Computed values

## amorphous HfO$_{2}$ surface with an OH density of 6.7 nm⁻², inhibitor layer of pivalic acid (bound by tBuCOOH + OH* → C5H9O2* + H2O), lateral cell area: 1.19 nm²
ωB97M-V//r2SCAN+rVV10 results
remark: r2SCAN+rVV10 missed its lab check on layers' densities and losses; one patch of a glass that a learned potential made
mean reaction energy of the molecules added between 0 and 0.8 per nm²: -0.74 eV
mean reaction energy of the molecules added between 0.8 and 1.7 per nm²: -0.95 eV
mean reaction energy of the molecules added between 1.7 and 2.5 per nm²: -0.96 eV
mean reaction energy of the molecules added between 2.5 and 3.3 per nm²: -0.80 eV
mean reaction energy of the molecules added between 3.3 and 4.2 per nm²: 0.39 eV

## clean Mo(110) surface, 1,3-dimethylimidazol-2-ylidene adsorbed, lateral cell area: 1.12 nm²
r2SCAN+rVV10 results
energy change on adsorption of the intact molecule (negative if bound): -3.68 eV

## gas-phase dissociative electron attachment e⁻ + AlMe2(OSiMe3) → AlMe2 + OSiMe3⁻
ωB97M-V//ωB97X-D3(BJ) results
remark: not checked against measurements
0 K thermochemical limit for the reaction: 3.04 eV

## XeF2 adsorbed on fluorinated wurtzite ZnO(10-10), with 11.9 F per nm², coverage 0.75 per nm², intact
r2SCAN+rVV10 results
remark: the surface is metastable, as it has a lower form; at best metastable, as a reacted form is lower in r2SCAN+rVV10
distortion energy of the surface on adsorption: 0.27 eV
deformation energy of the adsorbate: 0.08 eV
adsorbate-surface interaction energy E$_{int}$ at the adsorbed geometry: -1.13 eV
non-local van der Waals contribution to the adsorption energy: -0.24 eV
ΔE$_{ZPE}$ on adsorption: 0.02 eV
harmonic wavenumber of the highest-frequency adsorbate mode: 562 cm^-1

## V_O–2H complex near the interface of a-SiO$_{2}$ on a-InGaZnO$_{4}$, 0.3 Å from interface 1 on the amorphous SiO$_{2}$ side
HISS results
remark: one site in one model; one charge is only metastable; the same calculation in HSE06 missed its lab check
(+2/+1) charge transition level above the VBM of amorphous InGaZnO$_{4}$: 6.58 eV
(+2/0) charge transition level above the VBM of amorphous InGaZnO$_{4}$: 3.91 eV

## H interstitial in amorphous In-Ga-Zn-O (In:Ga:Zn = 1:3:6), number of atoms: 154, sample index: 3
HSE06 (relaxed in HSE06) results
remark: a learned potential made the glass; the activation energy is too high, to judge by measurements
long-range migration barrier from the lowest-energy site, charge state +1: 1.27 eV

## protonolysis reaction MoCl$_{5}$(g) + HCOOH(g) → Mo(HCOO)Cl$_{4}$(g) + HCl(g)
CCSD(T)//ωB97X-D3(BJ) (ωB97X-V for some structures) results
remark: the same calculation in ωB97M-V missed its lab check on transition metals' reaction enthalpies
enthalpy change from reactants to products at 298 K: -16.9 kJ/mol

## low-density amorphous InGaZnO$_{4}$ (5.53 g/cm³), Zn atom (bonded to 4 O; 3.60 Å from the defect) at an O vacancy holding two H (charge 0; as two H on metals; the missing O was bonded to 2 In and 1 Zn; nearest metals In at 2.0 Å, Zn at 2.1 Å, In at 2.1 Å, Zn at 3.6 Å and Zn at 3.6 Å)
DFT (r2SCAN) results
remark: not checked against measurements; a learned potential made the glass; with the core hole its sign may differ
initial-state ΔBE(Zn 1s) vs. the Zn mean in the defect-free film: -0.29 eV
Zn 1s binding energy shift without final-state effects, relative to the same atom in the absence of the defect: 0.04 eV